First-principles data

Crystal; System; Functional; Remark; Result
H-saturated Si(001)-(2×1) surface; reaction GaCH3(g) + H* → GaH(CH3)* (insertion in a surface bond) at a surface Si atom, 2.36 nm² surface cell; RPBE//r2SCAN+rVV10; not checked against measurements; "reaction barrier with respect to the adsorbed initial state 0.80 eV; TS energy relative to isolated reactants 0.76 eV; reverse barrier height 1.46 eV"
α-cristobalite SiO2 cut along the (101) plane and hydroxylated to 4.9 Q³ Si–OH groups per nm²; "etch step (*O)2GeF2 + HCl(g) → (*O)GeClF2 + *OH (HCl breaking the Ge-O back bond; once the site has reacted with 1 HF; Ge in place of the reacting Si atom), 1.63 nm² supercell"; HSE06-D3(BJ)//r2SCAN+rVV10 with a ωB97M-V cluster correction; r2SCAN+rVV10 missed its lab check on barriers; "activation energy E_a with respect to the adsorbed reactant state 1.15 eV; TS energy relative to isolated reactants 0.77 eV; activation energy of the reverse reaction 1.14 eV"
β-Si3N4(0001) terminated with 6.0 NH2 and 6.0 NH groups per nm²; "reaction N-Hf(C5H5)(NMe2)2* + NH3 + NH3 → N-Hf(C5H5)(NH2)(NMe2)* + HNMe2 + NH3 (co-reactant's ligand exchange; following N-H* + HfCp(NMe2)3 → N-Hf(C5H5)(NMe2)2* + HNMe2; the grafted Hf is bonded to one NH of the surface), surface cell area 1.50 nm²"; r2SCAN+rVV10; this method missed its lab check on barriers; "energy barrier measured from the adsorbed state 0.89 eV; E_TS relative to separated reactants 0.08 eV; reverse reaction barrier relative to the adsorbed product state 0.47 eV"